crystal, symmetry, case, method, theoretical direct band gap [eV]
Mg3SeTe2 (010), Cc, 20.0 Å film, HSEsol, 3.113
InNbO4, P2/c, "(010) surface, 17.4 Å film", hybrid DFT (HSE06), 4.905
LaSeCl (100), Pnma, 11.3 Å film, hybrid DFT (HSE06), 2.300
Fr2KAlCl6, Fm-3m, "(110) surface, 7.5 Å film", N12-SX, 5.196
Sc2Te3, R-3, "(11-20) surface, 10.6 Å film", SCAN, 0.832
YFBr2, Immm, -, DFT (r2SCAN), 4.317
Mg3SSe2 (010), Immm, 10.7 Å film, BEEF-vdW, 2.452
CoPS, P21/c, "(010) surface, 10.7 Å film", r2SCAN+rVV10, 0.397